We ran DFT-LDA on ordered Al0.2In0.8P0.4Sb0.6 (Cm) (remark: doubtful: it includes the strain energy of another functional's geometry) and found that its ΔE_mix vs. Imm2 In5P2Sb3 and Imm2 Al5P2Sb3 is 9.427 meV atom⁻¹.